SevenNet-0 (machine-learned potential) gives Y6GeTe3Se2 (No. 12) a ΔEf of -1.51 eV atom⁻¹.
rMS-RPBEl predicts that lutetium on the titanium site (11-fold site) in SnTi2 (No. 194) (4.17% Lu) (remark: doubtful: the average over energy may be far from the value at the Fermi level itself, and can even change the other way) has an electronic density of states near the Fermi level (within about 0.4 eV) of 0.882 states/eV per atom.
hybrid DFT (HSE06) gives a (110)-oriented film of Pd2ScY (about 7 Å thick, with Pt for the outermost Pd) an electronic density of states near the Fermi level (within about 0.2 eV) of 0.557 states/eV per atom.
DFT (PBEsol) gives Mn substituting for Cu in LaNi4Cu (P-6m2) (1 in 6) an electronic density of states near the Fermi level (within about 0.4 eV) of 0.971 states/eV per atom, a spin polarisation near the Fermi level of -14.08 %, a total spin magnetic moment of the cell of 7.216 Bohr magnetons and a highest spin magnetic moment among all atomic sites of 3.203 Bohr magnetons.
PBEsol+SOC gives the (100) surface of UNi2P2 (I4/mmm) (7.4 Å film) an electronic density of states near the Fermi level (within about 0.2 eV) of 1.492 states/eV per atom, a highest spin magnetic moment among all atomic sites of 2.076 Bohr magnetons and a maximum on-site orbital magnetic moment (absolute value) of 2.447 Bohr magnetons.
GAM predicts that the PtBaSi3(100) surface (No. 107) (11.0 Å film) (remark: doubtful: it includes the strain energy of another functional's geometry) has a surface energy of 0.65 J m⁻².
DFT (PBEsol) predicts that Sr substituting for K (site 1 of 2) in K2ScTlI6 (R3) (1 in 8) has a computed largest energy gap near the Fermi level of 2.226 eV and a computed energy gap between occupied and unoccupied states of 0.000 eV.
DFT (r2SCAN) gives a neutral native sulfur interstitial in La6As2SeS3 (No. 12) (36-atom cell, from the pure elements) a defect formation energy of -0.41 eV.
HSE06+D3 predicts that an isolated sheet of ordered PtS1.5Se0.5 (No. 12) (1 layer) has an electron affinity χ of 4.26 eV.
r2SCAN+D3(BJ)-ATM gives the Cu2RhMg3(10-10) surface (No. 164) (15.2 Å film) an electronic density of states near the Fermi level (within about 0.2 eV) of 0.373 states/eV per atom.
OFR2 predicts that the ordered Rb0.5K0.5Cl(110) surface (No. 225) (5.4 Å film) has a computed direct band gap of 4.431 eV.
SOGGA11 predicts that cubic Laves phase Co2Y has an electronic density of states near the Fermi level (within about 0.4 eV) of 1.366 states/eV per atom, a spin polarisation near the Fermi level of -49.75 % and a highest spin magnetic moment among all atomic sites of 1.082 Bohr magnetons.
WC predicts that Ni2InTiO6 (No. 146) has a net magnetization of 0.30 μB/atom.
hybrid DFT (HSE06) gives a neutral V vacancy (site 1 of 2) in TaNb3V2C3 (P3m1) (36-atom cell, from the pure elements) (remark: doubtful: it includes the strain energy of another functional's geometry) a defect formation energy of 4.78 eV.
DFT (LDA) predicts that antimony on the germanium site in Co7Ti4Ge6 (No. 229) (16.7% Sb) has an electronic density of states near the Fermi level (within about 0.4 eV) of 0.903 states/eV per atom.
r2SCAN+rVV10 predicts that the AlCu2Co(010) surface (No. 12) (8.1 Å film) has a computed electronic band gap of 0.00 eV.
HSEsol predicts that Au2NiMg4 (No. 166) has a computed electronic band gap of 0.00 eV.
DFT (PBEsol) gives VGeO4 (I-4) an electronic density of states near the Fermi level (within about 0.4 eV) of 0.368 states/eV per atom, a spin polarisation near the Fermi level of 90.14 % and a highest spin magnetic moment among all atomic sites of 0.739 Bohr magnetons.
DFT (LDA) gives Ti4MgO8 (No. 216) an electronic density of states near the Fermi level (within about 0.4 eV) of 0.370 states/eV per atom.
DFT (r2SCAN) predicts that CuSbS (Pnma) has a ΔEf of -0.21 eV atom⁻¹.
DFT (PBEsol) gives zinc on the platinum site in PtRu (No. 129) (1 in 16) a substitutional energy of -0.33 eV.
DFT (r2SCAN) predicts that Zn2Cd3S3Te2 (No. 119) has a ΔEf of -0.70 eV atom⁻¹.
DFT (LDA) predicts that the Cu5RuTi6(010) surface (No. 35) (6.5 Å film) (remark: doubtful: it includes the strain energy of another functional's geometry) has a surface energy of 2.20 J m⁻².
DFT (r2SCAN) predicts that tungsten on the silicon site (site 4 of 5) in 15R-carborundum (1 in 35) has a substitutional energy of 4.52 eV.
r2SCAN+rVV10 predicts that Ga2AlPAs2 (P3m1) has a computed largest energy gap near the Fermi level of 1.490 eV and a computed energy gap between occupied and unoccupied states of 1.490 eV.
DFT (PBEsol) predicts that F substituting for N (site 4 of 4) in TaNb6C3N4 (Cm) (1 in 12) has a substitutional energy of -0.26 eV.
hybrid DFT (HSE06) gives InAg5Sr (No. 119) a computed electronic band gap of 0.00 eV.
hybrid DFT (HSE06) predicts that a neutral Li interstitial in Ca6PtO8 (Fm-3m) (30-atom cell) has a computed energy gap between occupied and unoccupied states of 1.973 eV, a total spin magnetic moment of the cell of 1 Bohr magnetons and a highest spin magnetic moment among all atomic sites of 0.451 Bohr magnetons.
DFT (PBEsol) predicts that a neutral H interstitial in IrZnGa4 (I4/mcm) (24-atom cell, from the pure elements) has a defect formation energy of 0.18 eV.
r2SCAN+D3(BJ)-ATM gives a neutral indium-on-antimony antisite defect (site 1 of 4) in AlIn5As2Sb4 (No. 6) (24-atom cell, from the pure elements) (remark: doubtful) a defect formation energy of 1.61 eV.
evGW@r2SCAN predicts that As substituting for S (site 3 of 4) in Ca2GeS4 (P21) (1 in 16) has a computed largest energy gap near the Fermi level of 2.275 eV and a computed energy gap between occupied and unoccupied states of 2.275 eV.
optB88-vdW predicts that a neutral Ag-on-Al antisite (site 3 of 6) in NiAgCu2Al6 (Cm) (30-atom cell) has an electronic density of states near the Fermi level (within about 0.4 eV) of 0.225 states/eV per atom.